PtCo3Rh2Al6 (space group Amm2, #38) was studied in PBEsol+DMFT, where its largest screened d-shell local moment in the paramagnetic phase equals 0.415 μ_B, its largest unscreened (instantaneous) d-shell local moment equals 1.388 μ_B and its ratio of the quasiparticle effective mass to the band mass equals 1.581.